DFT results

Crystal & System & Method & Remark & C_Q(¹⁷O) [MHz] & Quadrupolar asymmetry parameter η_Q \\
\hline
amorphous InGaZnO4 quenched at 3 K/ps & O atom (bonded to 1 In and 2 Ga; 2.30 Å from the defect) at interstitial H (charge -1; as H on metal; nearest metals Ga at 1.7 Å, Zn at 1.9 Å, Ga at 2.4 Å, Ga at 2.6 Å and Ga at 3.2 Å) & r2SCAN & such values missed their lab check; a learned potential made the glass; usually not the lowest form at this charge & 4.42 & 0.41 \\